DFT results

With r²SCAN+D4, we obtain for the (100) surface of LiCdBi intermetallic (No. 62) a specific surface energy of 0.35 J m-2. With r2SCAN meta-GGA, we obtain for the zirconium silicide ZrSi6 (No. 166) a magnetic moment of 0.00 Bohr magnetons per atom. With r²SCAN+U, we obtain for CuCoB2O5 (No. 2) a V/N of 9.8 A^3/atom. With r²SCAN+rVV10, we obtain for VOSe (C2/m) (remark: the magnetic order is undecided) a maximum on-site magnetic moment of 1.39 μ_B, a magnetization of 0.24 T, an absolute spin polarisation at the Fermi level of 90 % and an energy of the lowest non-ferromagnetic order relative to the ferromagnetic state of 2 meV per magnetic atom. With r²SCAN+rVV10, we obtain for the yttrium copper arsenide Y2Cu3As4 (No. 139) a ΔHf of -0.52 eV per atom. Calculations on LiCr5Si8O24 (No. 5) with r²SCAN+U+rVV10 yield a G of 74 GPa and a Young's modulus of 191 GPa. With r2SCAN meta-GGA, we obtain for the strontium tantalum copper arsenide SrTaCu2As3 (No. 12) a ΔHf of -0.56 eV per atom. With G0W0@HSE06 with spin-orbit coupling, we obtain for AgInGe2As4 (No. 82) (start: HSE06) a G₀W₀ margin of the topological class of 0.04 eV and a signed inversion gap at the G0W0 level (negative when bands are inverted) of -0.04 eV.